DFT results

anti-CdI2-type dititanium oxide, +6.75% shear strain between [0001] and [1-100]
functional: PBEsol
DOS within ~0.2 eV of E_F: 0.405 states/eV per atom
Fermi velocity averaged over the Fermi surface: 3.452 10⁵ m/s
strain energy E_s: 16.74 meV atom⁻¹
shearing stress (τ): 5.894 GPa

PSc₅Se₄ (#87), -1.6% uniaxial strain along [100]
functional: r²SCAN
DOS within ~0.2 eV of E_F: 0.468 states/eV per atom
strain energy E_s: 2.439 meV atom⁻¹
uniaxial tensile stress (negative in compression): -2.364 GPa

intermetallic Mo₂IrAg₂Pt₃ (#25), on the lattice of Mo2IrCo2Pt3
functional: HSE06
DOS within ~0.2 eV of E_F: 0.623 states/eV per atom

Hf2TlC (P63/mmc), +1.5% uniaxial strain along [0001]
functional: PBEsol
DOS within ~0.2 eV of E_F: 0.243 states/eV per atom
strain energy E_s: 2.260 meV atom⁻¹
uniaxial tensile stress (negative in compression): 3.320 GPa

Ca2MgPt4Ge3 (P-4m2), -3% biaxial strain in the (110) plane, other dimensions held
functional: r²SCAN+SOC
DOS within ~0.2 eV of E_F: 0.485 states/eV per atom

intermetallic Ni₅Cu (#123)
functional: LDA
DOS within ~0.2 eV of E_F: 1.561 states/eV per atom
spin polarization around the Fermi energy: -73.24 %
max. atomic spin moment m_s: 0.658 μB

intermetallic Ta₂Pd₃Pt₃ (#47)
functional: PBEsol
DOS within ~0.2 eV of E_F: 0.351 states/eV per atom

intermetallic Y₃Cd₄Al₂ (#12)
functional: r²SCAN
DOS within ~0.2 eV of E_F: 0.616 states/eV per atom

ZrTa₂C₃ (zirconium tantalum carbide) (#71)
functional: rev-vdW-DF2
DOS within ~0.2 eV of E_F: 0.291 states/eV per atom

intermetallic BaCaIrZn₆ (#156)
functional: LDA+U
DOS within ~0.2 eV of E_F: 0.446 states/eV per atom

ordered LaSi₀.₂₅Ge₀.₇₅ (#8)
functional: r²SCAN+D3(BJ)+SOC
DOS within ~0.2 eV of E_F: 0.799 states/eV per atom

CrPTe₃ (#12), -1% biaxial strain in the (001) plane
functional: rev-vdW-DF2
DOS within ~0.2 eV of E_F: 0.361 states/eV per atom
spin polarization around the Fermi energy: -3.20 %
max. atomic spin moment m_s: 2.802 μB
strain energy E_s: 1.619 meV atom⁻¹
⟨σ_∥⟩ (tension positive): -0.993 GPa

intermetallic Rh₇Ni₂ (#162)
functional: v2-sregTM
DOS within ~0.2 eV of E_F: 1.475 states/eV per atom
spin polarization around the Fermi energy: 6.60 %
max. atomic spin moment m_s: 0.687 μB

intermetallic TaTiNb₅Pd (#71)
functional: MS-B86bl
DOS within ~0.2 eV of E_F: 1.291 states/eV per atom

CoPt3Ni2Ti3 (Imm2)
functional: HSE06
DOS within ~0.2 eV of E_F: 0.610 states/eV per atom

As₄Te₃ (#166), +1.6% biaxial strain in the (0001) plane, other dimensions held
functional: LDA
DOS within ~0.2 eV of E_F: 0.058 states/eV per atom